Computed values

DFT (PBEsol) run on MoV3Ta2 [R-3m], Nb-on-vanadium substitution, 1 out of 12 finished: ΔE_sub = 0.6 eV
hybrid DFT (HSE06) run on IrPTe [Pca21], (010) surface, 6.1 Å film finished: surface formation energy = 0.8 J m⁻²
DFT (r2SCAN) run on AlB2-type molybdenum diboride, Cl-on-B substitution, 1 out of 16 finished: ΔE_sub = 4.5 eV
hybrid DFT (HSE06) run on MgZn7SSe7 [Cm], neutral Mg-on-Zn antisite (site 5 of 5), 32-atom cell, from the pure elements (remark: doubtful: it includes the strain energy of another functional's geometry) finished: formation energy = -1.0 eV
DFT (PBEsol) run on Ti5As3 [P63/mcm], neutral As vacancy, 32-atom cell finished: DOS within ~0.4 eV of E_F = 0.917 states/eV per atom
DFT (PBEsol) run on CuRhCo12Pd2 [Imm2] finished: total magnetic moment per atom = 1.4 Bohr magnetons per atom
DFT (PBEsol) run on Ga2Ag3Sr [P-1], neutral Ag vacancy (next to 5 Ag and 4 Ga), 24-site supercell finished: average outward displacement of the defect's nearest neighbors = -0.186 Å, maximum host-atom displacement Δr_max = 1.242 Å
r2SCAN+rVV10 run on Ca4PdIn [C2/c], (100) surface, 8.5 Å film finished: E_vac − E_F = 2.6 eV
DFT (PBEsol) run on GaAl5N5P [R3], B substituting for Al (site 1 of 3), 1 in 10 finished: cell parameter a = 5.540 Å, c-axis length = 15.60 Å, ⟨d⟩ from the doped site to its 3 NNs = 1.669 Å, volume change per atom = -3.661 %
DFT (PBEsol) run on Zn4Pd3Mg2 [C2/m] (remark: without LO-TO splitting) finished: top zone-centre optical mode = 293 cm-1
DFT (PBEsol) run on WMnBaO6 [P312], (11-20) surface, thickness t = 10.2 Å finished: surface formation energy = 0.8 J m⁻²
DFT (r2SCAN) run on CdPb5Se3Te3 [P1], neutral Te-on-Pb antisite (next to 5 Se and 1 Te), 24-atom cell, μ_i = μ_i(pure element) (remark: doubtful: it includes the strain energy of another functional's geometry) finished: formation energy = 2.0 eV
DFT (PBEsol) run on Co4FeMn5 [P4/mmm], (110) surface, thickness t = 5.9 Å (remark: doubtful) finished: total magnetic moment per atom = 1.7 Bohr magnetons per atom
r2SCAN+D3(BJ)-ATM run on Al3Cu7Ag2 [Imm2], (010) surface, thickness t = 16.6 Å finished: DOS within ~0.2 eV of E_F = 0.265 states/eV per atom
PET-MAD-S 1.6 (machine-learned potential) run on PtV3Hf2 [R-3m], neutral Pt-on-vanadium antisite, 24-atom cell, μ_i = μ_i(pure element) finished: formation energy = -2.2 eV
vdW-DF run on PtCoLa2Ge4 [Amm2], (110) surface, thickness t = 7.6 Å (remark: doubtful: it includes the strain energy of another functional's geometry) finished: surface formation energy = 1.1 J m⁻²
DFT (r2SCAN) run on In2Mg [C2/c], Cd-on-Mg substitution, 1 out of 8 finished: DOS within ~0.4 eV of E_F = 0.376 states/eV per atom
PET-MAD-S 1.6 (machine-learned potential) run on ZnTlCl3 [C2/m] finished: volume = 28 Å³/atom
hybrid DFT (HSE06) run on Ba4Sr3Ca2 [C2/m], (100) surface, 9.0 Å film finished: calculated band-gap energy = 0.0 eV
DFT (r2SCAN) run on CoCu2Al2 [I4mm], (110) surface, 6.3 Å film finished: surface formation energy = 1.5 J m⁻²
DFT (r2SCAN) run on Ta3CuAu2Zn6 [Cmmm] finished: transverse acoustic velocity v_T in polycrystalline form = 2.133 km/s, θ_D^el = 287.5 K
DFT (r2SCAN) run on Ba4B2N4O [Cmce], Sr-on-Ba substitution (10-fold site), 1 out of 16 finished: cell parameter a = 15.77 Å, b-axis length = 7.276 Å, c-axis length = 7.300 Å, ⟨d⟩ from the doped site to its 10 NNs = 2.911 Å, volume change per atom = -0.851 %
PET-OMat-S (machine-learned potential) run on Zn5Pd4Rh [P4/mmm], Ga-on-Zn substitution (site 1 of 3), 1 out of 20 finished: ΔE_sub = -0.1 eV
vdW-DF3-opt2 run on KNa2P [Pmmn], (010) surface, 6.4 Å film finished: IP = 2.9 eV